compound & symmetry & case & functional & remark & formation energy [eV] \\
\hline
Hf$_2$Se$_3$Te & P3m1, no. 156 & neutral Te on the Se site (TeSe) (site 6 of 6), 36-atom cell, from the pure elements & HSE06+D3(BJ) & doubtful: it includes the strain energy of another functional's geometry & 0.8 \\
MgCd5Te6 & P2 & neutral Cd-on-Te antisite (next to 4 Cd), 24-atom cell, from the pure elements & HSE06 & doubtful: it includes the strain energy of another functional's geometry & 3.4 \\
manganese iron silicide (Mn$_3$Fe$_8$Si$_5$) & Pm$\bar{3}$m, no. 221 & neutral Si vacancy (VSi) (site 2 of 3), 32-atom cell, from the pure elements & PET-OMat-S (machine-learned potential) & - & 4.0 \\
Cd$_6$S$_4$SeTe & P3m1, no. 156 & neutral Cd vacancy (VCd) (site 4 of 6), 36-atom cell, from the pure elements & r2SCAN & - & 3.6 \\
Ca$_4$Sb$_2$S & I$\bar{4}$2d, no. 122 & neutral Ca vacancy (VCa), 28-atom cell, from the pure elements & r2SCAN & - & 3.3 \\
intermetallic ZrTi$_2$In$_5$ & I4/mmm, no. 139 & neutral Ti vacancy (VTi), 32-atom cell, from the pure elements & PBEsol & - & 1.1 \\
In2S2Se & - & neutral Se vacancy in a sheet, 35-atom cell, from the pure elements & MACE-MPA-0 (machine-learned potential) & - & 0.8 \\
Mg$_3$Cd$_3$STe$_5$ & P3m1, no. 156 & neutral Cd self-interstitial ($\mathrm{Cd_{i}}$), 48-atom cell, from the pure elements & PBEsol & - & 1.5 \\